Simulation summary

gaseous CF2=C=CF2⁻, doublet, anion of: tetrafluoroallene / ωB97X-D3(BJ) / ZPE correction: 0.589 eV / minimum harmonic frequency ω_min: 57 cm⁻¹ / highest ν_harm: 1490 cm⁻¹